DFT results

Within HSE06, a H substitutional on O (H_{O}) in strontium indate (SrIn2O4) (Fd-3m) (1 in 16) (remark: doubtful: it includes the strain energy of another functional's geometry) is found to have a substitution energy of 4.83 eV.